rutile GeO<sub>2</sub> (P42/mnm) doped with Ta on 6.25% of the Ge sites (2.2×10²¹ cm⁻³), neutral dopants in a periodic supercell, undoped r2SCAN lattice parameters, without SOC | TASK on r2SCAN geometries (remark: not checked against measurements) | computed average majority-spin in-gap impurity band energy relative to the VBM: 3.43 eV | computed minimum energy E<sub>min</sub> of the impurity-derived majority-spin gap states (vs. VBM): 3.30 eV | computed highest energy of the dopant-induced gap band in the majority spin channel with respect to the VBM: 3.51 eV | fractional occupancy f of the majority-spin impurity band within the gap: 100 % | dopant (Ta) contribution to the spin-majority defect band in the gap: 77 % | projection of the spin-up (majority) in-gap impurity band onto the atoms adjacent to Ta: 4 %
3C polytype of SiC (F-43m) in which cadmium substitutes for 1.56% of the silicon atoms (7.6×10²⁰ dopants per cm³), neutral dopants in a periodic supercell, undoped r2SCAN lattice parameters, without SOC | TASK on r2SCAN geometries (remark: not checked against measurements; the valence band edge is ill-defined) | computed average majority-spin in-gap impurity band energy relative to the VBM: 0.18 eV | computed minimum energy E<sub>min</sub> of the impurity-derived majority-spin gap states (vs. VBM): 0.07 eV | computed highest energy of the dopant-induced gap band in the majority spin channel with respect to the VBM: 0.27 eV | fractional occupancy f of the majority-spin impurity band within the gap: 100 % | dopant (Cd) contribution to the spin-majority defect band in the gap: 14 % | projection of the spin-up (majority) in-gap impurity band onto the atoms adjacent to Cd: 32 %